DFT results

rhombohedral Rb₂ScAgF₆ (R3̄, #148) | DD-r2SCANH | theoretical largest gap near EF 8.142 eV | theoretical energy gap between occupied and unoccupied states 8.142 eV
triclinic ZrSe₂Br₂ (P1̄, #2) | rVV10 | average volume per atom 28.3 Å^3/atom
monoclinic ZrSn₂S₄Se₂ (C2/m, #12), sheet, 2 layers | HISS | theoretical minimum direct band gap 2.188 eV | hole effective mass mh* harmonically averaged over directions 0.497 m_0
tetragonal CaPb₄TeSe₄ (I4/m, #87) | PBEsol | formation energy referenced to the I4/m phases of CaPb₄Te₅ and CaPb₄Se₅ 15.28 meV per atom
monoclinic SrPt₄As₆ (C2/c, #15), tin-for-arsenic substitution (Sn_As) (site 2 of 3), 1 in 24 | LDA (remark: doubtful: it includes the strain energy of another functional's geometry) | ΔE_sub 1.03 eV
tetragonal MnGaGe (P4/nmm, #129), rhenium-for-manganese substitution (Re_Mn), 1 in 8 | PBEsol | near-Fermi-level density of states (DOS, window half-width ≈ 0.4 eV) 0.548 states/eV per atom | spin polarisation near the Fermi level -38.04 % | total spin moment ms of the cell 12.85 Bohr magnetons | maximum site-projected spin moment 2.100 Bohr magnetons
tetragonal Ti₂RhCuAl₈ (P4/mmm, #123), silicon-for-aluminum substitution (Si_Al) (next to 5 Al, 2 Rh and 2 Ti), 1 in 16 | HSE06 | ΔE_sub -0.36 eV
SrPdBi2O6 (R3), Pt substituting for Pd, 1 in 4 | HSE06 | theoretical largest gap near EF 2.095 eV | theoretical energy gap between occupied and unoccupied states 2.095 eV
hexagonal Pt₂Si₃ (P6₃/mmc, #194), germanium-for-platinum substitution (Ge_Pt), 1 in 12 | r2SCAN (remark: doubtful) | ΔE_sub 2.75 eV
tetragonal CaNiSb₂ (P4/nmm, #129), (100) face, 4.3 Å film | r2SCAN+rVV10 | theoretical E_gap 0.00 eV
Mg3Ni8Sn (Cm), neutral Mg vacancy (next to 4 Mg and 12 Ni), 36-atom cell, from the pure elements | PET-OMat-S (machine-learned potential) | E_f 2.21 eV
triclinic Zn₅TeS₂Se₂ (P1, #1) | PBEsol | maximum phonon frequency at Γ (simulation cell) 307.9 cm⁻¹ | formation energy referenced to the C2 phases of Zn₅S₃Se₂ and Zn₅Te₃Se₂ 13.17 meV per atom | hole effective mass mh* harmonically averaged over directions 0.282 m_0
tetragonal Ca₄Ga₈SnGe₃ (I4/mmm, #139) | PET-MAD-S 1.6 (machine-learned potential) | formation enthalpy -0.28 eV per atom
monoclinic Co₁₀InRh₃Ni₂ (Pm, #6) | PBEsol | density 9.952 g/cm^3 | average nearest-neighbor distance 2.456 Å | length of lattice vector a 4.406 Å | lattice parameter b 2.606 Å | c lattice constant 16.47 Å | ∠(a, c) of the conventional cell 94.06 deg
monoclinic ordered VW₂.₅Mo₂.₅ (C2/m, #12) | r2SCAN+SOC | near-Fermi-level density of states (DOS, window half-width ≈ 0.4 eV) 0.451 states/eV per atom
Ba3Y2O6 (I4/mmm), (101) surface, 8.5 Å film | r2SCAN | electron affinity 1.01 eV